Calculated properties

With AM05, we obtain for alpha-Rh2As a volume of 15.2 Å³/atom. Calculations on Cu2TeBr6 [R-3] (-1.2% uniaxial strain along [1-100]) with HSE06+D3 (remark: doubtful: the cell may not be fully relaxed) yield a volume of 29.3 Å³/atom. Calculations on SrZn2Si2N [Fmmm] with r2SCAN meta-GGA yield a volume of 17.1 Å³/atom. Calculations on InGa2AlP4 [I-4] with PET-OMat-S (machine-learned potential) yield a volume of 22.1 Å³/atom. With vdW-DF-cx, we obtain for Cu3Ge [I4/mmm] a volume of 12.4 Å³/atom. With DFT (PBEsol), we obtain for Bi4O4TeSe [Cmmm] a volume of 19.1 Å³/atom. Calculations on Ca2MnO3 [P-3m1] with HSE06 hybrid DFT yield a volume of 12.8 Å³/atom. Calculations on K2ZrTeO6 [Fm-3m] with r2SCAN+D3(BJ) yield a volume of 12.9 Å³/atom. With r2SCAN meta-GGA, we obtain for Sr2TiNbO6 [I4/m] (+1% uniaxial strain along [110]) a volume of 12.6 Å³/atom. Calculations on Lu3GeS2 [P-3m1] with SG4 yield a volume of 20.2 Å³/atom. With vdW-DF2, we obtain for TlMgGaCl6 [P312] a volume of 29.0 Å³/atom. Calculations on CdZnS2 [R3m] with AM05+U yield a volume of 21.7 Å³/atom. With r2SCAN meta-GGA, we obtain for Li2CdSiSe4 [I-4] (-1.6% uniaxial strain along [100]) a volume of 24.2 Å³/atom. Calculations on Pb2BiNbO6 [C2/m] with r2SCAN meta-GGA yield a volume of 15.1 Å³/atom. Calculations on CaS3 [Aea2] (-1.5% biaxial strain in the (001) plane) with vdW-DF2 yield a volume of 23.6 Å³/atom. Calculations on Mn2FeCo3Si6 [C2/m] with r2SCAN meta-GGA yield a volume of 10.3 Å³/atom.